Calculated properties

According to r2SCAN+rVV10, ordered SnTe0.5S0.5 (space group R-3m, no. 166) has a spectral position of the reflectivity minimum of 490 nm and a reflectance at the dip minimum of 62 %. According to r2SCAN, UScTc2 intermetallic (space group P4/mmm, no. 123) has a spectral position of the reflectivity minimum of 440 nm and a reflectance at the dip minimum of 56 %. According to r2SCAN, CoFeRh2Ta2Zn2 (space group P-4m2, no. 115) has a spectral position of the reflectivity minimum of 720 nm and a reflectance at the dip minimum of 49 %. According to r2SCAN, HfNiCuAl (space group P-6m2) has a spectral position of the reflectivity minimum of 740 nm and a reflectance at the dip minimum of 40 %.